Calculated properties

Crystal & Space group & Theory & Result \\
\hline
Y$_{5}$Ni$_{2}$Sb & I4/mcm, no. 140 & r²SCAN & elastic constant (C11) 95.1 GPa; elastic constant (C12) 55.0 GPa; elastic constant (C13) 56.2 GPa; elastic constant (C33) 81.4 GPa; elastic constant (C44) 35.6 GPa; elastic constant (C66) 24.2 GPa \\
NiAu3As8 & R-3 & r²SCAN & elastic constant (C11) 170 GPa; elastic constant (C12) 73.2 GPa; elastic constant (C13) 81.5 GPa; elastic constant (C33) 153 GPa; elastic constant (C44) 55.8 GPa; elastic constant (C14) 13.2 GPa \\